Simulation summary

ZrVSe$_2$Te$_2$ (P3m1) by r2SCAN+rVV10 → lowest optical phonon at the zone centre (negative if imaginary) 19.30 cm⁻¹
Ti$_3$Cu$_3$SiGe$_2$ (P$\bar{6}$2m) by PET-OMat-S (machine-learned potential) → elastic constant C44 101.0 GPa, Poisson's ratio (Hill average) 0.282, longitudinal speed of sound in a polycrystal 5.827 km/s, transverse speed of sound in a polycrystal 3.212 km/s, elastic Debye temperature 438.4 K